Calculated properties

Formula  Space group  System  Theory  Bulk modulus B_0 [GPa]
Na2MgSiS4  I-42m  on the lattice of Na2MgGeS4  PET-MAD-S 1.6+D3(BJ) (machine-learned potential)  34
ScSeF  C2/m  -  r2SCAN+D3(BJ)  79
NbTi2CrN4  R3m, rhombohedral  -  MACE-MPA-0 (machine-learned potential)  260
Pb5Pt2  R-3m, rhombohedral  in the unit cell of Pt2Sn5  DFT (PBEsol)  128
LaRbSe2  R-3m, rhombohedral  -  HSE06 hybrid DFT  33
Fe2Mn2Ge2N  C2/m, monoclinic  -  MACE-MPA-0 (machine-learned potential)  96
CrRbS2O8  P-3, trigonal  -  DFT (PBEsol)  29
Sc3InGa2Al4Sb10  C2  -  PET-MAD-S 1.6 (machine-learned potential)  48
Mo2Nb4Si3Ge  Immm, orthorhombic  -  PET-OMat-S (machine-learned potential)  194
Co5Y2Sb2  P4/mmm, tetragonal  -  DFT (PBEsol)  118
COTe  R3m, rhombohedral  -  rev-vdW-DF2  5
ZnHg2SSe2  Cmc2_1, orthorhombic  -  PET-MAD-S 1.6 (machine-learned potential)  54
Ta2Mo2S5Te3  P3m1, trigonal  -  r2SCAN+rVV10  49
Al4Co4TaTi3  Pmm2, orthorhombic  -  PET-OMat-S (machine-learned potential)  142
Ba4SbTe2I  I4/mmm, tetragonal  -  DFT (PBEsol)  28
AgY2Mg  Amm2, orthorhombic  -  PET-OMat-S (machine-learned potential)  46
ordered Zn0.5Cd0.5Se  R3m, rhombohedral  -  Stillinger-Weber (force field)  60
HfSn3O8  C222, orthorhombic  -  SevenNet-l3i5+D3(BJ) (machine-learned potential)  155
ZnNi4Hf  F-43m, cubic  -  PET-OMat-S (machine-learned potential)  167
InGaCl6  C2  -  PET-OMat-S+D3(BJ) (machine-learned potential)  17
BaAgTeF  P4/nmm  on the lattice of EuAgTeF  SevenNet-l3i5 (machine-learned potential)  68
TiRhCoPb  R3m  -  PET-OMat-S (machine-learned potential)  145
Rh2VTa3  Fmm2, orthorhombic  -  PET-OMat-S (machine-learned potential)  207
Ni9Rh2Cr  P4/mmm, tetragonal  -  r2SCAN meta-GGA  206
SnGe3C2  P3m1  -  PET-OMat-S (machine-learned potential)  88
ZnBe3S2Te2  P3m1, trigonal  -  SevenNet-0 (machine-learned potential)  58
InTa2Se2S2  Cc, monoclinic  ordering with Cc symmetry, 71% of pairs unlike  PET-OMat-S (machine-learned potential)  27
bismuth antimonate  Cmc2_1, orthorhombic  -  r2SCAN meta-GGA  119
SrCd2Sb2  P-3m1  on the lattice of SrCd2As2  DFT (PBEsol)  87
CoNiMo2  P4/mmm, tetragonal  in the unit cell of Mo2RhCo  MACE-MPA-0 (machine-learned potential)  170
SnZn3Rh4  I4/mmm, tetragonal  -  DFT (PBEsol)  199
LuZrFeGe2  C2/m  -  MACE-MPA-0 (machine-learned potential)  119